At the rev-vdW-DF2 level, Al(CH3CH(CH2)CH3)3 adsorbed on Al/Sc-terminated Al3Sc(111) precovered with 2.0 acac per nm² (2.03 nm² cell, acac: acetylacetonate) (remark: this method missed its lab check on clean surfaces; it binds differently on the clean surface) shows a change in adsorption energy relative to the clean surface (positive = weaker binding) of 0.62 eV. According to r2SCAN+rVV10, H-covered Mo(100) at a coverage of 2.5 H atoms/nm², starting from the clean surface (0.79 nm² supercell) (remark: r2SCAN+rVV10's magnetism here may be an artefact; this method missed its lab check on level shifts) has a WF of 4.42 eV and a work function change relative to the unmodified surface of 0.27 eV. According to RPBE, vacancy-assisted diffusion of substitutional Pd on Ti sites in α-titanium (P6_3/mmc) (path: the lowest for long-range travel within one plane) has a migration energy ΔEm of 0.68 eV. At the PBEsol ΔSCF on r2SCAN+rVV10 geometries level, a surface Hf atom (bonded to 6 O, and to O of the adsorbate; 1.1 Å below the adsorbate-free surface's top heavy atom) beside intact adsorbed H2O2 on hydroxylated monoclinic HfO2(001), with 7.6 bridging OH per nm² (coverage 0.95 per nm²) (remark: its lab check passed, but had no case like this; its calibration, in a metal, may not carry over; less sure for a transition metal in a compound) shows an EB(Hf 4f7/2) (adsorbate-free surface E_vac = 0, calibrated to one experimental line) of 21.01 eV.